Computed values

crystal; system; method; result
bare Ru(0001); ordered monolayer of the carboxylic acid C19H38O2 (R-COOH → RCOO* + ½ H2, R = octadecyl), 4.54 molecules per nm², 2 per cell; rev-vdW-DF2; "tail gauche bond count 0 per cell; average number of bonds to the surface 2 per molecule; average O–Ru bond length (molecule–surface) 2.10 angstrom"
bare α-Al2O3(1-102); ordered monolayer of the alcohol C10H5F17O (R-OH → RO* + H*, R = 1H,1H,2H,2H-perfluorodecyl, H* on a surface anion), 2.05 molecules per nm², 1 per cell; rev-vdW-DF2; "tail gauche bond count 1 per cell; average number of bonds to the surface 2 per molecule; length of the bond between the molecule's oxygen atom and the surface aluminum atom 1.82 angstrom; length of the bond between the molecule's fluorine atom and the surface aluminum atom 2.16 angstrom"